Within HSE06 with spin–orbit coupling, hole transport in triclinic F4MgSn (P-1) is found to have a peak thermoelectric power factor per relaxation time at 300 K of 9.6 ×10¹⁰ W/(m K² s), a peak thermoelectric power factor per relaxation time at 600 K of 20 ×10¹⁰ W/(m K² s) and a peak thermoelectric power factor per relaxation time at 900 K of 28 ×10¹⁰ W/(m K² s).